First-principles data

The (11-20) surface of PdCuSn2 in P-3m1 (6.1 Å film) was studied in HSE06 (remark: doubtful), where its work function equals 4.17 eV.
monoclinic CrTaTi2N3 in C2/m was studied in SCAN+rVV10, where its magnetic moment equals 0.14 μB/atom.
monoclinic RuTa2Si2 in C2/m was studied in SevenNet-l3i5 (machine-learned potential), where its shear modulus (Hill average) equals 67.22 GPa, its Young's modulus (Hill average) equals 182.4 GPa, its Poisson's ratio (Hill average) equals 0.357, its longitudinal speed of sound in a polycrystal equals 5.185 km/s, its transverse speed of sound in a polycrystal equals 2.445 km/s and its elastic Debye temperature equals 329.7 K.
The (110) surface of Ta2NbRu in Fm-3m (9.0 Å film) was studied in HISS+SOC, where its density of states within about 0.2 eV of the Fermi level equals 0.560 states/eV per atom.